First-principles data

| Compound | Symmetry | System | Method | Remark | Result |
|---|---|---|---|---|---|
| KF(100)/Sb2S3(100) | - | - | r2SCAN+rVV10 with HSE06 band edges | - | band offset VBM(KF) − VBM(Sb2S3) -2.51 eV; band offset CBM(KF) − CBM(Sb2S3) 4.11 eV |
| Fm-3m SrO(100) on P42/nmc ZrO2(001) | - | - | r2SCAN+rVV10 | - | work of separation W_sep 0.973 J m⁻²; shortest nearest-neighbour distance across the interface 2.55 Å; interfacial dipole -2.11 eV |
| P63/mmc GaS(0001) on P-3m1 HfS2(0001) | - | - | r2SCAN+rVV10 | - | work of separation W_sep 0.283 J m⁻²; shortest nearest-neighbour distance across the interface 3.72 Å; interfacial dipole 0.00172 eV |
| BiCo2Sc5 | P4/mmm | - | r2SCAN+rVV10 | - | volume per atom 19.7 Å3/atom |
| In(110) grown on trigonal SiO2(01-11) | - | - | r2SCAN+rVV10 | - | shortest nearest-neighbour distance across the interface 2.28 Å |
| Pm-3m YMg(110) on F-43m GaN(110) | - | - | r2SCAN+rVV10 with HSE06 band edges | this method failed a lab check: a barrier's change between two metals on one substrate | n-type SBH 0.957 eV; p-type SBH 2.05 eV |
| film of WN(0001) on hexagonal Si3N4(0001) | - | - | r2SCAN+rVV10 with HSE06 band edges | this method failed a lab check: a barrier's change between two metals on one substrate | n-type SBH 3.71 eV; p-type SBH 2.08 eV |
| film of HfRu(100) on c-BN(100), coincidence cell 2 | - | - | r2SCAN+rVV10 with HSE06 band edges | this method failed a lab check: a barrier's change between two metals on one substrate | n-type SBH 2.87 eV; p-type SBH 2.93 eV |
| film of Au(100) on Ba3In2O6(001) | - | - | r2SCAN+rVV10 with HSE06 band edges | this method failed a lab check: a barrier's change between two metals on one substrate | n-type SBH 0.102 eV; p-type SBH 2.01 eV |
| Hf3N2 | R-3c | partner: GaN(10-10), face: (0 1 2) | r2SCAN+rVV10 | - | work of adhesion to the GaN(10−10) surface from r2SCAN with the rVV10 van der Waals correction 3.37 J m⁻²; wetting ratio Wad/2γ with GaN(10−10) (r²SCAN+rVV10) 0.69; interfacial energy with GaN(10−10) (r2SCAN+rVV10) 1.16 J m⁻² |
| Fm-3m SrS(100) on R-3m RbYS2(10-14) | - | - | r2SCAN+rVV10 | - | work of separation W_sep 1.01 J m⁻²; shortest nearest-neighbour distance across the interface 2.84 Å; interfacial dipole -0.167 eV |
| ScSe(100) grown on LiCl(100), coincidence cell 2 | - | - | r2SCAN+rVV10 | - | shortest nearest-neighbour distance across the interface 2.60 Å; interfacial dipole 0.865 eV |
| film of RuAl(110) on AlN(11-20), coincidence cell 2 | - | - | r2SCAN+rVV10 with HSE06 band edges | this method failed a lab check: a barrier's change between two metals on one substrate | n-type SBH 3.02 eV; p-type SBH 2.62 eV |
| MnTi3N4 | Pm-3m | - | r²SCAN | - | enthalpy of formation -1.61 eV per atom |
| Li2Se(110) grown on Pb2ZrTiO6(110) [perovskite (100)] | - | - | r2SCAN+rVV10 | - | work of separation W_sep 0.986 J m⁻²; shortest nearest-neighbour distance across the interface 1.99 Å; interfacial dipole 1.10 eV |
| CaO2(001) grown on PbS(100) | - | - | r2SCAN+rVV10 | - | work of separation W_sep 0.417 J m⁻²; shortest nearest-neighbour distance across the interface 2.94 Å; interfacial dipole -0.186 eV |
| interface of GaAs0.1875Sb0.8125 with AlAs, coherently strained to (001)-oriented In0.34Al0.66As | - | - | HSE06 + spin-orbit coupling | - | band offset CBM(AlAs) − CBM(GaAs0.1875Sb0.8125) -0.211 eV; band offset VBM(GaAs0.1875Sb0.8125) − VBM(AlAs) 1.29 eV; calculated band gap of GaAs0.1875Sb0.8125 0.683 eV; calculated band gap of AlAs 1.76 eV |
| P63/mcm Sc5Ge3(10-10) on Pm-3m Pd3Sn(110) | - | - | r2SCAN+rVV10 | - | work of separation W_sep 3.70 J m⁻²; shortest nearest-neighbour distance across the interface 2.42 Å; CPD -1.15 eV |
| CaI2(0001) grown on K2HgO2(001) | - | - | r2SCAN+rVV10 | - | work of separation W_sep 0.180 J m⁻²; shortest nearest-neighbour distance across the interface 3.57 Å; interfacial dipole 0.288 eV |
| Mo3B2(100) grown on NaMgAs(001) | - | - | r2SCAN+rVV10 | this method failed a lab check: work of separation | work of separation W_sep 1.42 J m⁻² |
| hexagonal CuAlO2(10-10)/WS2(0001) | - | - | r2SCAN+rVV10 with HSE06 band edges | - | band offset VBM(CuAlO2) − VBM(WS2) -1.04 eV; band offset CBM(CuAlO2) − CBM(WS2) 0.954 eV |
| P-3m1 MgI2(0001) on P-3m1 CaMg2As2(0001) | - | - | r2SCAN+rVV10 with HSE06 band edges | - | band offset VBM(MgI2) − VBM(CaMg2As2) -3.58 eV; band offset CBM(MgI2) − CBM(CaMg2As2) -1.28 eV |
| Mo on BAs(110) | - | - | r²SCAN | - | interface energy E_int 1.84 J m⁻² |
| I41/amd Sn(101) on F-43m BeS(111)B, fit 2 | - | - | r2SCAN+rVV10 with HSE06 band edges | this method failed a lab check: a barrier's change between two metals on one substrate | n-type SBH 1.95 eV; p-type SBH 2.13 eV |